Within r2SCAN meta-GGA, Si₅Ge₃ (P-43m, cubic) (2 GPa) (remark: without LO-TO splitting) is found to have a maximum zone-center phonon frequency (no LO-TO splitting) of 486 1/cm.

Within rev-vdW-DF2, SnCd₃Se₂Te₂ (Pm, monoclinic) (lattice fixed to that of SnGe₃Se₂Te₂) is found to have an average distance from each atom to its closest neighbor of 2.837 Å and an average of the 3 shortest interatomic distances from the Cd site of 2.903 Å.